Calculated properties

crystal; space group; case; method; harmonic wavenumber [cm-1]
bixbyite In2O3; Ia-3, #206; silicon atom occupying an indium lattice site complexed with a molybdenum atom occupying an indium lattice site, charge +2, C1 symmetry, further mode above the host's phonon bands: the 2nd highest of 2, largest on an O with 1 Mo, 2 In and 1 O as neighbours; r2SCAN; 651